Q: What does rev-vdW-DF2//r2SCAN+rVV10 give for the reaction O-H* + GaMe3 → O-GaMe2* + CH4 (GaMe3 = trimethylgallium) at a full inhibitor layer of aniline (bound by aniline + OH* → C6H6N* + H2O; 4.2 per nm²), less one molecule per cell, on amorphous HfO$_{2}$ with 6.7 OH/nm² (slab cell with a surface area of 1.19 nm²) (remark: not checked against measurements; one patch of a glass that a learned potential made)?
A: The apparent activation energy relative to the separated reactants is 0.03 eV, the energy barrier with respect to the adsorbed state is 0.60 eV, the inhibitor-induced shift in transition-state energy (inhibited minus uninhibited surface, each at its best site) is 0.47 eV, the reaction energy from the separated reactants to the adsorbed products is -1.78 eV and the ΔE, separated reactants → separated products is -1.63 eV.

Q: What does rev-vdW-DF2//r2SCAN+rVV10 give for the reaction HfCl4 → HfCl3* + Cl* at a full inhibitor layer of diethyl disulfide (bound by Et2S2 → 2 C2H5S*; 2.7 per nm²), less one molecule per cell, on clean (111) facet of Cu (slab cell with a surface area of 1.48 nm²) (remark: not checked against measurements; the inhibitors move aside, over an unknown barrier; the reference layer relaxed to a lower form)?
A: The apparent activation energy relative to the separated reactants is -1.10 eV, the energy barrier with respect to the adsorbed state is 0.43 eV, the inhibitor-induced shift in transition-state energy (inhibited minus uninhibited surface, each at its best site) is -0.46 eV and the reaction energy from the separated reactants to the adsorbed products is -1.47 eV.